Relaxed structures from a DFT study of C on Si's site near the interface of nitrided SiO2 on the polar faces of 4H-SiC

They can include metastable forms and reference structures, such as a clean host or a free molecule. Learned potentials proposed many of the starting structures, and made any amorphous part.

A periodic cell (C84H3N13O62Si121, charge -4), relaxed in r2SCAN:
283
Lattice="11.0972 0 0 -0.4268 11.089 0 -0.4669 -0.38 26.8402" pbc="T T T"
C 7.987 0.639 0.594
C 2.038 2.083 0.742
C 3.242 7.333 0.736
C 10.129 2.899 0.809
C 1.232 5.069 0.847
C 6.244 6.47 0.766
N 8.046 8.669 0.777
N 5.34 9.6 0.9
N 5.032 1.419 0.954
N 7.102 3.614 0.975
N 4.179 4.289 0.983
N 9.198 5.85 0.954
N 2.522 10.362 0.993
Si -0.146 6.5 1.092
C 0.223 8.472 1.133
N -0.434 10.916 1.143
Si 7.977 7.104 1.343
Si 5.008 7.881 1.302
Si 7.089 9.924 1.254
Si 9.755 1.062 1.378
Si 6.714 1.914 1.374
Si 3.768 2.612 1.389
Si 0.758 3.375 1.428
Si 8.793 4.187 1.418
Si 5.827 4.77 1.437
Si 2.923 5.539 1.436
Si 2.011 8.692 1.361
Si 4.17 10.809 1.419
Si 1.645 0.375 1.456
C 10.597 9.499 1.722
C -0.1 6.34 3.21
C 5.013 7.803 3.221
C 10.136 9.345 3.167
C 7.131 10.054 3.211
C 1.632 0.432 3.328
C 9.688 1.167 3.259
C 6.734 1.888 3.267
C 3.732 2.624 3.285
C 0.754 3.365 3.295
C 8.849 4.122 3.292
C 5.869 4.854 3.308
C 2.893 5.596 3.301
C 7.992 7.08 3.26
C 2.061 8.559 3.276
C 4.175 10.781 3.307
Si 9.726 7.568 3.811
Si 8.829 10.523 3.85
Si 6.308 0.169 3.902
Si 3.328 0.911 3.943
Si 0.318 1.641 3.907
Si 8.428 2.399 3.896
Si 5.448 3.123 3.91
Si 2.462 3.865 3.913
Si 10.569 4.648 3.867
Si 7.582 5.369 3.905
Si 4.596 6.094 3.905
Si 1.58 6.833 3.863
Si 6.732 8.32 3.853
Si 3.75 9.043 3.901
Si 0.772 9.783 3.912
C 6.303 0.172 5.808
C 3.319 0.909 5.831
C 0.318 1.642 5.797
C 8.433 2.387 5.796
C 5.452 3.125 5.803
C 2.464 3.865 5.802
C 10.567 4.611 5.779
C 7.577 5.354 5.801
C 4.597 6.093 5.799
C 1.605 6.824 5.785
C 9.712 7.583 5.75
C 6.716 8.309 5.775
C 3.745 9.039 5.808
C 0.753 9.772 5.802
C 8.857 10.509 5.763
Si 1.601 0.407 6.418
Si 9.708 1.139 6.401
Si 6.73 1.893 6.426
Si 3.747 2.638 6.428
Si 0.746 3.377 6.398
Si 8.859 4.122 6.399
Si 5.873 4.858 6.42
Si 2.888 5.598 6.409
Si -0.112 6.344 6.384
Si 8.008 7.085 6.397
Si 5.023 7.811 6.423
Si 2.032 8.539 6.421
Si 10.135 9.287 6.406
Si 7.153 10.022 6.407
Si 4.171 10.761 6.438
C 1.599 0.398 8.299
C 9.705 1.134 8.286
C 6.723 1.895 8.317
C 3.748 2.638 8.308
C 0.749 3.371 8.285
C 8.848 4.119 8.282
C 5.866 4.852 8.316
C 2.892 5.594 8.299
C -0.117 6.34 8.28
C 8.003 7.074 8.308
C 5.014 7.804 8.319
C 2.022 8.54 8.323
C 10.135 9.288 8.309
C 7.146 10.02 8.306
C 4.16 10.756 8.333
Si -0.102 -0.077 8.948
Si 7.999 0.653 8.942
Si 2.042 2.118 8.902
Si 10.114 2.87 8.878
Si 7.15 3.624 8.941
Si 1.176 5.122 8.898
Si 9.287 5.835 8.933
Si 6.294 6.576 8.946
Si 8.43 8.799 8.942
Si 5.015 1.397 8.953
Si 4.16 4.361 8.958
Si 3.306 7.311 8.962
Si 0.309 8.051 8.951
Si 5.44 9.523 8.959
Si 2.445 10.26 8.963
C 10.106 2.866 10.732
C 7.998 0.652 10.834
C 5.01 1.394 10.842
C 2.049 2.105 10.762
C 7.151 3.626 10.836
C 1.175 5.127 10.768
C 9.287 5.826 10.84
C 6.29 6.573 10.848
C 8.427 8.805 10.841
C -0.096 -0.066 10.857
C 4.159 4.354 10.869
C 3.296 7.296 10.865
C 0.296 8.049 10.86
C 5.428 9.511 10.86
C 2.434 10.246 10.866
Si 0.744 3.361 11.198
Si 6.72 1.896 11.448
Si 8.009 7.072 11.443
Si 1.622 0.429 11.522
Si 9.711 1.181 11.453
Si 3.706 2.614 11.48
Si 8.881 4.081 11.456
Si 5.877 4.845 11.482
Si 2.85 5.57 11.502
Si -0.101 6.303 11.498
Si 4.993 7.779 11.498
Si 2 8.517 11.493
Si 10.136 9.304 11.482
Si 7.132 10.025 11.459
Si 4.143 10.753 11.474
C 0.744 3.33 12.93
C 9.724 1.193 13.346
C 6.686 1.898 13.323
C 8.008 7.077 13.314
C 3.692 2.629 13.384
C 8.91 4.069 13.381
C 5.911 4.843 13.406
C 2.833 5.523 13.431
C -0.117 6.269 13.448
C 4.981 7.732 13.428
C 1.974 8.508 13.392
C 10.126 9.332 13.401
C 7.129 10.026 13.354
C 4.152 10.72 13.367
C 1.608 0.436 13.495
Si 6.26 0.169 13.945
Si 8.411 2.373 13.916
Si 2.234 3.756 13.943
Si -0.367 4.399 13.931
Si 7.667 5.346 13.925
Si 9.694 7.598 13.942
Si 3.698 8.997 13.929
Si 3.342 0.902 13.979
Si 0.358 1.821 13.977
Si 5.417 3.134 13.987
Si 6.709 8.28 13.975
Si 8.827 10.579 13.961
Si 4.554 5.975 14.057
Si 1.575 6.748 14.063
Si 0.724 9.781 14.081
C 0.746 3.311 15.25
H 6.723 8.27 15.46
O 3.624 0.963 15.633
O 8.376 2.203 15.575
O 7.933 5.473 15.556
O 3.509 8.932 15.568
O 8.543 10.743 15.605
N 6.298 0.407 15.703
O 4.546 5.69 15.716
N 9.529 7.784 15.673
N 5.37 3.095 15.762
N 0.758 9.442 15.845
N 1.629 6.799 15.871
Si 7.916 0.766 16.191
Si 5.043 1.454 16.277
H 0.731 3.293 16.342
Si 2.146 8.435 16.288
Si 8.983 6.34 16.422
Si 4.99 4.48 16.718
Si -0.602 8.78 16.697
O 10.335 5.457 16.752
Si 0.607 6.263 17.169
O 6.118 5.138 17.698
O 8.204 6.808 17.74
O 0.036 7.691 17.745
O 7.91 0.866 17.784
O 2.6 8.419 17.829
O 9.76 9.683 17.834
O 4.89 1.492 17.908
O 3.913 3.916 17.855
Si 6.87 6.317 18.488
O 1.162 5.644 18.594
O 5.926 7.626 18.68
Si 3.997 2.564 18.756
O 0.275 0.638 18.851
O 2.512 1.969 19.005
Si 10.003 10.451 19.222
Si 7.613 0.359 19.273
O 6.029 10.299 19.32
Si 2.46 8.83 19.364
O 2.067 10.4 19.407
Si 1.713 0.719 19.599
Si 5.529 8.793 19.73
O 8.995 -0.263 19.796
O 7.445 5.713 19.864
Si 0.681 6.339 20.014
O 3.941 8.754 20.004
O 10.138 6.16 20.128
O 1.425 7.809 20.099
O 7.397 1.696 20.155
O 4.635 2.757 20.223
O -0.391 9.779 20.559
Si 8.784 5.468 20.739
O 8.919 3.839 20.907
O 6.237 8.37 21.111
O 1.385 0.833 21.197
O 1.221 5.593 21.347
Si 7.902 2.653 21.376
Si 5.117 2.564 21.754
Si 0.174 10.633 21.846
O 6.532 3.345 21.916
O 8.45 6.14 22.148
O 7.561 10.342 22.146
O 5.455 1.032 22.174
O 8.602 1.75 22.523
Si 6.562 9.127 22.491
O 3.951 3.05 22.737
O 10.474 -0.014 22.771
O 1.218 9.86 22.807
Si 8.914 0.234 23.032
Si 1.202 5.682 22.967
O 5.228 9.729 23.156
Si 5.247 0.153 23.527
O 1.794 4.286 23.489
Si 7.632 6.527 23.47
O 2.144 6.878 23.491
O 7.245 8.086 23.467
O 6.305 5.616 23.627
O -0.261 5.901 23.575
O 3.674 0.182 23.798
Si 3.132 3.582 24.025
Si 2.014 10.309 24.164
O 4.488 7.225 24.515
O 8.558 -0.162 24.568
O 8.562 6.381 24.738
O 6.097 0.678 24.807
O 4.131 4.603 24.763
Si 5.214 5.803 24.808
Si 2.916 7.462 24.783
O 2.583 9.017 24.902
O 2.589 2.452 25.031
Si 9.999 5.727 24.977
O 1.519 0.054 25.166
O -0.1 1.954 25.238
O 9.774 4.149 25.162
O 8.21 2.149 25.364
Si 7.558 0.669 25.581
Si 1.403 1.572 25.734
Si 9.668 2.704 25.824
O 2.546 6.691 26.146
O 6.008 5.872 26.184
O -0.409 6.416 26.209
H 0.891 4.62 26.602

A periodic cell (C84H3N13O62Si121, charge -4), relaxed in r2SCAN:
283
Lattice="11.0972 0 0 -0.4268 11.089 0 -0.4669 -0.38 26.8402" pbc="T T T"
C 7.977 0.686 0.546
N 0.002 0.293 0.641
C 2.099 2.114 0.719
N 7.931 8.625 0.721
C 10.12 3.023 0.79
C 1.289 5.051 0.812
C 6.291 6.426 0.792
C 3.336 7.284 0.757
N 5.01 1.374 0.941
N 5.32 9.588 0.886
N 7.112 3.6 0.977
N 4.219 4.263 0.985
N 9.251 5.878 0.976
N 2.417 10.237 0.968
Si 0.022 6.501 1.133
Si 7.068 9.92 1.23
C 10.43 10.192 1.17
Si 9.687 1.263 1.282
Si 5.058 7.851 1.288
Si 1.679 0.4 1.369
Si 6.691 1.899 1.354
Si 3.792 2.599 1.38
Si 0.784 3.38 1.41
Si 8.802 4.24 1.417
Si 5.852 4.747 1.45
Si 2.982 5.509 1.425
Si 8.006 7.09 1.351
Si 1.912 8.427 1.44
Si 4.099 10.737 1.387
C 10.285 9.243 1.932
C 9.704 1.124 3.183
C -0.09 6.328 3.218
C 5.016 7.774 3.217
C 7.138 10.025 3.196
C 1.573 0.382 3.257
C 6.724 1.854 3.25
C 3.724 2.589 3.278
C 0.759 3.344 3.277
C 8.846 4.098 3.291
C 5.866 4.817 3.32
C 2.896 5.567 3.3
C 7.992 7.045 3.282
C 2.035 8.514 3.327
C 4.146 10.74 3.281
C 10.137 9.194 3.393
Si 6.293 0.133 3.88
Si 3.295 0.87 3.909
Si 0.307 1.616 3.874
Si 8.426 2.362 3.872
Si 5.44 3.086 3.912
Si 2.466 3.837 3.911
Si 10.57 4.614 3.856
Si 7.571 5.336 3.917
Si 4.599 6.065 3.909
Si 1.587 6.792 3.906
Si 9.701 7.473 3.921
Si 6.73 8.289 3.857
Si 3.739 9.006 3.893
Si 0.756 9.738 3.942
Si 8.833 10.482 3.86
C 6.288 0.138 5.792
C 3.297 0.874 5.806
C 0.309 1.61 5.775
C 8.43 2.35 5.777
C 5.444 3.09 5.802
C 2.46 3.834 5.799
C 10.566 4.581 5.772
C 7.567 5.319 5.811
C 4.592 6.062 5.804
C 1.598 6.785 5.813
C 9.701 7.518 5.821
C 6.714 8.278 5.783
C 3.739 9.004 5.806
C 0.751 9.744 5.824
C 8.843 10.485 5.772
Si 1.589 0.378 6.422
Si 9.703 1.11 6.4
Si 6.723 1.859 6.416
Si 3.737 2.602 6.421
Si 0.742 3.343 6.391
Si 8.854 4.088 6.394
Si 5.864 4.823 6.426
Si 2.887 5.562 6.422
Si -0.114 6.298 6.423
Si 7.992 7.043 6.43
Si 5.018 7.781 6.428
Si 2.03 8.508 6.434
Si 10.127 9.253 6.42
Si 7.14 9.994 6.409
Si 4.156 10.729 6.427
C 1.592 0.373 8.302
C 9.701 1.107 8.285
C 6.719 1.864 8.309
C 3.741 2.605 8.304
C 0.745 3.341 8.281
C 8.846 4.088 8.28
C 5.86 4.821 8.32
C 2.89 5.561 8.309
C -0.118 6.302 8.306
C 7.991 7.041 8.329
C 5.007 7.774 8.324
C 2.018 8.509 8.332
C 10.128 9.259 8.32
C 7.137 9.992 8.308
C 4.151 10.728 8.325
Si 7.995 0.626 8.941
Si 5.01 1.368 8.949
Si 2.037 2.091 8.905
Si 10.112 2.842 8.88
Si 7.146 3.594 8.939
Si 1.175 5.088 8.912
Si 9.281 5.803 8.945
Si -0.108 -0.104 8.953
Si 4.156 4.327 8.962
Si 6.284 6.545 8.957
Si 3.301 7.282 8.97
Si 0.304 8.021 8.963
Si 8.421 8.771 8.95
Si 5.432 9.496 8.96
Si 2.439 10.233 8.966
C 10.105 2.843 10.735
C 7.995 0.628 10.833
C 5.006 1.37 10.839
C 2.045 2.083 10.766
C 7.147 3.601 10.835
C 1.173 5.1 10.78
C 9.283 5.8 10.849
C 8.421 8.781 10.848
C -0.099 -0.09 10.861
C 4.156 4.328 10.874
C 6.284 6.548 10.856
C 3.292 7.272 10.871
C 0.29 8.025 10.868
C 5.422 9.489 10.862
C 2.43 10.222 10.868
Si 0.741 3.335 11.208
Si 6.716 1.872 11.447
Si 8.004 7.048 11.45
Si 1.62 0.407 11.527
Si 9.708 1.158 11.455
Si 3.702 2.589 11.484
Si 8.877 4.056 11.46
Si 5.874 4.82 11.485
Si 2.846 5.546 11.511
Si -0.102 6.279 11.508
Si 4.989 7.758 11.502
Si 1.996 8.493 11.5
Si 10.131 9.282 11.487
Si 7.126 10.003 11.463
Si 4.137 10.732 11.476
C 0.741 3.309 12.94
C 9.72 1.173 13.346
C 6.681 1.879 13.322
C 8.005 7.058 13.321
C 3.691 2.61 13.387
C 8.907 4.051 13.382
C 5.91 4.825 13.408
C 2.832 5.504 13.441
C 4.978 7.716 13.429
C 1.97 8.489 13.398
C 10.121 9.313 13.407
C 7.124 10.008 13.357
C 4.148 10.702 13.371
C 1.605 0.417 13.498
C -0.12 6.248 13.458
Si 6.255 0.153 13.948
Si 8.408 2.356 13.909
Si -0.371 4.379 13.94
Si 7.667 5.327 13.933
Si 3.694 8.979 13.933
Si 3.339 0.884 13.981
Si 0.353 1.799 13.987
Si 5.415 3.118 13.989
Si 2.232 3.735 13.953
Si 9.691 7.579 13.95
Si 6.706 8.263 13.979
Si 8.823 10.562 13.964
Si 4.555 5.961 14.057
Si 1.572 6.728 14.073
Si 0.721 9.765 14.085
C 0.741 3.292 15.259
H 6.718 8.255 15.463
O 3.623 0.955 15.636
O 8.374 2.195 15.567
O 7.937 5.453 15.564
O 3.507 8.916 15.571
O 8.535 10.732 15.608
N 6.293 0.4 15.706
O 4.565 5.697 15.717
N 9.528 7.767 15.681
N 5.374 3.094 15.765
N 0.755 9.429 15.848
N 1.626 6.785 15.886
Si 7.912 0.763 16.186
Si 5.041 1.453 16.279
Si 2.143 8.424 16.291
H 0.725 3.277 16.351
Si 8.983 6.324 16.433
Si 4.998 4.485 16.718
Si -0.606 8.772 16.701
O 10.335 5.447 16.782
Si 0.606 6.259 17.193
O 6.11 5.144 17.724
O 8.198 6.798 17.746
O 7.908 0.888 17.776
O 3.9 3.93 17.834
O 0.033 7.691 17.756
O 2.597 8.421 17.832
O 9.757 9.683 17.833
O 4.882 1.503 17.91
Si 6.857 6.338 18.499
O 1.159 5.663 18.633
Si 3.985 2.585 18.741
O 5.917 7.655 18.671
O 0.267 0.655 18.833
O 2.5 1.994 18.99
Si 9.996 10.469 19.211
Si 7.608 0.386 19.264
O 6.021 10.329 19.305
Si 2.456 8.856 19.359
O 2.061 10.426 19.385
Si 1.705 0.741 19.579
Si 5.522 8.826 19.718
O 8.99 -0.238 19.783
O 7.421 5.789 19.905
Si 0.666 6.385 20.037
O 3.936 8.787 20.001
O 7.388 1.727 20.138
O 10.121 6.212 20.123
O 1.419 7.849 20.107
O 4.623 2.806 20.204
O -0.399 9.806 20.555
Si 8.778 5.51 20.743
O 8.91 3.878 20.862
O 6.231 8.419 21.103
O 1.385 0.861 21.178
Si 7.896 2.697 21.345
O 1.17 5.676 21.405
Si 5.108 2.622 21.733
Si 0.174 10.666 21.835
O 6.529 3.394 21.891
O 5.441 1.086 22.143
O 7.563 10.404 22.119
O 8.502 6.132 22.19
O 8.611 1.808 22.495
Si 6.574 9.184 22.472
O 3.948 3.128 22.715
O 10.478 0.032 22.761
O 1.22 9.893 22.795
Si 8.918 0.294 23.005
Si 1.235 5.782 23.023
O 5.254 9.79 23.163
O 7.287 8.143 23.426
Si 5.253 0.218 23.504
O 1.781 4.353 23.514
Si 7.663 6.584 23.482
O 2.281 6.915 23.492
O 6.329 5.685 23.643
O -0.172 6.105 23.718
O 3.682 0.23 23.773
Si 3.138 3.654 24.013
Si 2.024 10.355 24.144
O 8.553 -0.087 24.541
O 4.136 4.68 24.744
O 4.561 7.301 24.657
O 6.105 0.79 24.764
Si 5.255 5.844 24.845
O 8.577 6.496 24.768
Si 2.972 7.52 24.826
O 2.604 9.073 24.889
O 2.625 2.503 25.01
O 1.52 0.12 25.123
Si 10.02 5.89 25.072
O -0.062 2.084 25.233
O 9.839 4.298 25.211
O 8.252 2.241 25.329
Si 7.562 0.768 25.541
Si 1.429 1.636 25.711
Si 9.696 2.824 25.809
O 6.063 5.798 26.212
O 2.515 6.75 26.163
O -0.466 6.64 26.332
H 0.93 4.613 26.563

A periodic cell (C84H3N13O62Si121, charge -3, net moment 1 μB), relaxed in r2SCAN:
283
Lattice="11.0972 0 0 -0.4268 11.089 0 -0.4669 -0.38 26.8402" pbc="T T T"
C 7.99 0.64 0.594
C 2.039 2.082 0.743
C 3.238 7.331 0.73
C 10.131 2.893 0.812
C 6.246 6.467 0.765
N 8.051 8.667 0.783
C 1.229 5.067 0.851
N 5.341 9.599 0.902
N 5.033 1.417 0.956
N 7.103 3.612 0.98
N 4.179 4.287 0.984
N 9.197 5.845 0.962
N 2.523 10.363 0.993
Si -0.148 6.491 1.101
C 0.226 8.479 1.145
N -0.435 10.914 1.146
Si 7.976 7.101 1.343
Si 5.009 7.878 1.296
Si 7.091 9.922 1.251
Si 9.755 1.058 1.379
Si 6.714 1.912 1.372
Si 3.769 2.611 1.386
Si 0.759 3.371 1.428
Si 8.793 4.183 1.418
Si 5.827 4.768 1.436
Si 2.923 5.537 1.433
Si 2.015 8.694 1.353
Si 4.172 10.808 1.415
Si 1.646 0.376 1.452
C 10.588 9.499 1.716
C -0.102 6.336 3.213
C 5.011 7.8 3.219
C 10.129 9.341 3.166
C 7.128 10.05 3.214
C 1.63 0.427 3.328
C 9.688 1.164 3.262
C 6.733 1.885 3.268
C 3.731 2.621 3.286
C 0.754 3.362 3.298
C 8.848 4.119 3.294
C 5.868 4.851 3.31
C 2.892 5.593 3.301
C 7.99 7.077 3.263
C 2.058 8.556 3.272
C 4.173 10.779 3.306
Si 9.723 7.565 3.809
Si 8.822 10.521 3.848
Si 6.306 0.166 3.902
Si 3.326 0.908 3.941
Si 0.316 1.64 3.906
Si 8.426 2.396 3.899
Si 5.447 3.12 3.908
Si 2.461 3.863 3.912
Si 10.568 4.643 3.868
Si 7.58 5.366 3.905
Si 4.594 6.092 3.902
Si 1.58 6.829 3.862
Si 6.728 8.317 3.851
Si 3.749 9.041 3.897
Si 0.771 9.777 3.909
C 6.3 0.171 5.809
C 3.316 0.908 5.83
C 0.315 1.641 5.798
C 8.43 2.385 5.798
C 5.449 3.123 5.804
C 2.462 3.863 5.804
C 10.564 4.609 5.782
C 7.575 5.353 5.802
C 4.595 6.091 5.8
C 1.603 6.823 5.785
C 9.71 7.582 5.75
C 6.713 8.307 5.777
C 3.742 9.038 5.807
C 0.748 9.771 5.801
C 8.854 10.508 5.765
Si 1.599 0.406 6.414
Si 9.704 1.139 6.398
Si 6.727 1.892 6.424
Si 3.744 2.636 6.425
Si 0.744 3.376 6.399
Si 8.856 4.12 6.397
Si 5.871 4.856 6.418
Si 2.885 5.597 6.406
Si -0.114 6.343 6.381
Si 8.005 7.083 6.394
Si 5.019 7.81 6.421
Si 2.03 8.537 6.418
Si 10.132 9.284 6.403
Si 7.148 10.021 6.407
Si 4.168 10.76 6.434
C 1.598 0.396 8.297
C 9.703 1.132 8.285
C 6.721 1.892 8.318
C 3.746 2.636 8.307
C 0.748 3.368 8.288
C 8.846 4.118 8.283
C 5.864 4.85 8.315
C 2.89 5.591 8.298
C -0.119 6.338 8.28
C 8.002 7.072 8.307
C 5.011 7.802 8.319
C 2.021 8.537 8.323
C 10.134 9.287 8.308
C 7.143 10.018 8.308
C 4.157 10.755 8.332
Si -0.104 -0.079 8.942
Si 7.999 0.652 8.938
Si 5.012 1.396 8.949
Si 2.042 2.115 8.898
Si 10.111 2.868 8.874
Si 7.149 3.622 8.938
Si 1.174 5.121 8.893
Si 9.286 5.833 8.929
Si 6.292 6.574 8.942
Si 0.307 8.048 8.947
Si 8.429 8.797 8.938
Si 4.158 4.358 8.953
Si 3.303 7.307 8.957
Si 5.437 9.52 8.954
Si 2.444 10.259 8.96
C 10.103 2.863 10.729
C 7.997 0.652 10.833
C 5.006 1.392 10.843
C 2.05 2.101 10.761
C 7.151 3.623 10.837
C 1.174 5.125 10.765
C 9.285 5.825 10.839
C 6.29 6.569 10.846
C 8.428 8.802 10.839
C -0.096 -0.069 10.852
C 4.158 4.353 10.866
C 3.293 7.295 10.864
C 0.293 8.044 10.861
C 5.427 9.507 10.857
C 2.434 10.248 10.868
Si 0.742 3.357 11.193
Si 9.714 1.174 11.448
Si 6.715 1.894 11.446
Si 8.005 7.07 11.439
Si 1.614 0.426 11.518
Si 3.707 2.618 11.476
Si 8.881 4.082 11.451
Si 5.875 4.843 11.48
Si 2.852 5.567 11.497
Si -0.105 6.299 11.494
Si 4.996 7.774 11.495
Si 1.998 8.518 11.49
Si 10.134 9.306 11.478
Si 7.132 10.022 11.457
Si 4.145 10.75 11.469
C 0.742 3.33 12.925
C 9.72 1.192 13.339
C 6.688 1.899 13.32
C 8.008 7.076 13.309
C 7.125 10.025 13.349
C 3.694 2.628 13.383
C 8.909 4.069 13.375
C 5.909 4.845 13.405
C 2.832 5.527 13.425
C -0.119 6.272 13.446
C 4.979 7.736 13.426
C 1.976 8.507 13.385
C 10.124 9.333 13.396
C 4.15 10.723 13.363
C 1.608 0.435 13.493
Si 6.262 0.171 13.945
Si 8.412 2.373 13.924
Si 2.229 3.758 13.939
Si -0.364 4.399 13.929
Si 7.668 5.346 13.927
Si 3.695 8.998 13.934
Si 3.34 0.902 13.989
Si 0.357 1.827 13.98
Si 5.421 3.136 13.989
Si 9.691 7.601 13.951
Si 6.709 8.282 13.973
Si 8.82 10.579 13.954
Si 4.551 5.976 14.056
Si 1.575 6.749 14.071
Si 0.727 9.777 14.078
C 0.752 3.328 15.246
H 6.724 8.273 15.457
O 3.632 0.965 15.633
O 8.38 2.202 15.577
O 7.94 5.477 15.551
O 3.503 8.942 15.567
O 8.549 10.745 15.597
N 6.301 0.41 15.698
O 4.541 5.684 15.708
N 9.521 7.791 15.672
N 5.372 3.098 15.759
N 0.753 9.444 15.837
N 1.632 6.806 15.868
Si 7.92 0.763 16.196
Si 5.049 1.458 16.286
H 0.738 3.315 16.337
Si 2.142 8.444 16.293
Si 8.983 6.345 16.428
Si 4.992 4.482 16.722
O 10.339 5.462 16.736
Si -0.607 8.787 16.699
Si 0.609 6.266 17.171
O 6.123 5.146 17.69
O 8.205 6.809 17.743
O 0.035 7.695 17.737
O 7.908 0.858 17.784
O 2.595 8.428 17.83
O 9.759 9.69 17.832
O 4.896 1.497 17.911
O 3.917 3.917 17.853
Si 6.87 6.32 18.495
O 1.161 5.648 18.593
O 5.927 7.629 18.681
O 0.281 0.639 18.848
Si 3.999 2.567 18.763
O 2.515 1.97 19.004
Si 10.006 10.456 19.225
Si 7.613 0.359 19.28
O 6.029 10.299 19.323
Si 2.46 8.833 19.37
O 2.072 10.404 19.411
Si 1.716 0.722 19.602
Si 5.53 8.794 19.736
O 8.997 -0.261 19.797
O 7.444 5.713 19.868
Si 0.68 6.34 20.018
O 3.941 8.749 20.005
O 10.136 6.161 20.122
O 1.423 7.809 20.096
O 7.398 1.699 20.153
O 4.639 2.762 20.227
O -0.388 9.781 20.558
Si 8.786 5.466 20.74
O 8.922 3.839 20.904
O 6.238 8.371 21.115
O 1.386 0.836 21.199
Si 7.906 2.654 21.376
O 1.214 5.595 21.352
Si 5.121 2.567 21.759
Si 0.178 10.634 21.848
O 6.536 3.346 21.919
O 7.563 10.345 22.146
O 5.455 1.032 22.175
O 8.46 6.136 22.152
O 8.608 1.752 22.523
Si 6.567 9.128 22.494
O 3.954 3.053 22.741
O 10.478 -0.017 22.775
O 1.223 9.86 22.806
Si 8.918 0.236 23.03
Si 1.21 5.686 22.973
O 5.234 9.73 23.164
Si 5.249 0.154 23.529
O 1.792 4.284 23.492
Si 7.638 6.528 23.471
O 2.171 6.872 23.485
O 7.257 8.088 23.467
O 6.306 5.622 23.626
O -0.243 5.924 23.599
O 3.678 0.18 23.805
Si 3.134 3.586 24.026
Si 2.016 10.307 24.165
O 4.501 7.234 24.548
O 8.562 -0.155 24.569
O 8.562 6.378 24.743
O 6.098 0.685 24.809
O 4.13 4.61 24.765
Si 5.221 5.804 24.811
Si 2.924 7.462 24.785
O 2.578 9.014 24.908
O 2.593 2.456 25.037
Si 10.003 5.739 24.989
O 1.522 0.053 25.169
O -0.098 1.954 25.242
O 9.795 4.159 25.181
O 8.212 2.158 25.367
Si 7.559 0.676 25.575
Si 1.407 1.572 25.729
Si 9.673 2.707 25.823
O 2.535 6.688 26.144
O 6.019 5.854 26.189
O -0.424 6.434 26.233
H 0.885 4.62 26.604
